Simulation summary

Q: What does r2SCAN give for tetragonal Ca2Ag6P5 (I4/mmm)?
A: The ε′(633 nm) is 5.0 and the absorptive part ε2 of the complex permittivity for 633 nm light is 9.3.

Task: estimate the r2SCAN result for tetragonal Na4ThMo4O16 (I41/a).
Answer: 2p-projected electron count per O site in the occupied bands 4.8 and normalized first moment of the occupied O 2p projected density of states about the VBM -1.70 eV

Q: What does r2SCAN+rVV10 give for Cs2PbMgI6 (Fm-3m)?
A: The me* is 0.28 m₀.

Task: estimate the r2SCAN+rVV10 result for trigonal K3AgCu2Cl8 (P-3m1).
Answer: mean atomic volume 26.0 Å3/atom

Task: estimate the r2SCAN result for Sc4GaSnN (Cmcm).
Answer: interband contribution to ε2 at 3 eV 13 and interband contribution to ε2 at 5 eV 8.7

Task: estimate the r2SCAN+rVV10 result for trigonal CsCaSmCl6 (P-31c).
Answer: electron density-of-states effective mass 16 m₀, electron effective density of states (Nc) at 300 K 1.7e+21 cm^-3, energy of the next conduction band above the lowest one 0.00 eV, effective mass (holes) 6.1 m₀, m*_DOS,h 10 m₀ and effective density of states in the valence band at 300 K 8e+20 cm^-3

Task: estimate the r2SCAN result for tetragonal Mg5Au4Bi (P4/mmm).
Answer: reflectivity at 450 nm 81 %, reflectivity at 550 nm 85 %, reflectivity at 633 nm 85 % and reflectivity at 650 nm 84 %

Q: What does r2SCAN give for GdVB4 (Pbam)?
A: The mean atomic volume is 10.2 Å3/atom.

Task: estimate the r2SCAN result for tetragonal LiYbNb2O6F (I-4m2).
Answer: shortest Nb–O distance 1.77 Å, shortest Li–O distance 2.11 Å, shortest Nb–F distance 2.29 Å and shortest Yb–O distance 2.56 Å

Q: What does r2SCAN give for orthorhombic GaBO3 (Pnma)?
A: The ∂Eg/∂p is 61.4 meV/GPa, the calculated dE_g/d ln V is -12.3 eV, the calculated dE_g^dir/d ln V is -12.3 eV and the bulk modulus −V(∂P/∂V) is 201 GPa.

Q: What does r2SCAN give for monoclinic Pd5Ag5Au2 (C2/m)?
A: The unscreened Drude plasma energy is 5.38 eV, the minimum unscreened plasma energy over polarizations is 5.02 eV, the −Re(ε)/Im(ε) at a wavelength of 633 nm is 0.40, the solar absorptance of an opaque sample is 36 %, the visible light transmission (VLT) through a 10 nm film is 29 % and the width of the hyperbolic region is 0.00 eV.

Task: estimate the r2SCAN+rVV10 result for rhombohedral Ba8Rh3S (R-3m) (remark: metallic, and in good metals electrons carry most of the heat).
Answer: K/G 2.04, P-wave velocity VP 2.18 km/s, shear sound velocity 1.19 km/s, Debye sound velocity vD 1.32 km/s, ΘD 113 K and κph,min 0.21 W m-1 K-1

Task: estimate the r2SCAN result for triclinic Tl2Cu3(SeO3)6 (P-1).
Answer: elastic shear modulus 16.9 GPa, Young's modulus E 42.4 GPa, Poisson's ratio σ 0.26, density 5.38 g/cm³, bulk modulus −V(∂P/∂V) 24.7 GPa and universal anisotropy factor AU 1.7

Task: estimate the r2SCAN result for trigonal Sr3AlTi2O9 (P-3m1) (remark: metallic, and in good metals electrons carry most of the heat).
Answer: K/G 1.62, P-wave velocity VP 8.06 km/s, shear sound velocity 4.70 km/s, Debye sound velocity vD 5.21 km/s, ΘD 685 K and κph,min 1.9 W m-1 K-1

Task: estimate the r2SCAN result for La2FeRu2 (Immm).
Answer: shortest Fe–Ru distance 2.52 Å and shortest La–Ru distance 3.00 Å

Task: estimate the r2SCAN+rVV10 result for kalicinite (KHCO3).
Answer: avg. Bader charge (K) 0.88 e, avg. Bader charge (H) 0.65 e, avg. Bader charge (C) 2.35 e and avg. Bader charge (O) -1.30 e

Q: What does r2SCAN give for orthorhombic Y5In2Ga2 (Cmce)?
A: The EFG tensor eigenvalue Vzz for In is 14.8 ×10²¹ V/m², the asymmetry parameter of the electric field gradient at In is 0.13, the absolute value of eQV_zz/h at the indium nucleus is 276 MHz, the highest NQR transition frequency for In is 45.9 MHz, the EFG tensor eigenvalue Vzz for Ga is 3.21 ×10²¹ V/m² and the asymmetry parameter of the electric field gradient at Ga is 0.79.

Task: estimate the r2SCAN result for tetragonal VIrAl2 (P4/mmm).
Answer: reflectivity at 450 nm 49 %, reflectivity at 550 nm 56 %, reflectivity at 633 nm 62 % and reflectivity at 650 nm 62 %

Task: estimate the r2SCAN+U result for monoclinic KPu(PO4)2 (C2/m).
Answer: mean atomic volume 15.9 Å3/atom

Q: What does r2SCAN give for monoclinic SbP4O12 (C2/c)?
A: The mean atomic volume is 12.2 Å3/atom.

Task: estimate the r2SCAN shifted to the HSE06 gap result for BaAl4Sb2O12 (I4/m).
Answer: index of refraction at 589 nm for light polarized perpendicular to the c-axis 1.80 and refractive index n in the crystallographic c direction at λ = 589 nm 1.83

Q: What does r2SCAN+rVV10 give for tetragonal La3AuN (P4/mbm)?
A: The avg. Bader charge (La) is 1.32 e, the avg. Bader charge (Au) is -2.13 e and the avg. Bader charge (N) is -1.84 e.

Task: estimate the r2SCAN result for rhombohedral Hf2AuZn16 (R3m).
Answer: maximum ρλ over the transport axes 21.6 ×10⁻¹⁶ Ω m²

Q: What does r2SCAN+rVV10 give for Sn6PSe3S2 (C2/m)?
A: The EFG tensor eigenvalue Vzz for P is -0.94 ×10²¹ V/m², the asymmetry parameter of the electric field gradient at P is 0.74, the EFG tensor eigenvalue Vzz for S is -1.18 ×10²¹ V/m², the asymmetry parameter of the electric field gradient at S is 0.24, the absolute value of eQV_zz/h at the sulfur nucleus is 1.98 MHz and the highest NQR transition frequency for S is 0.999 MHz.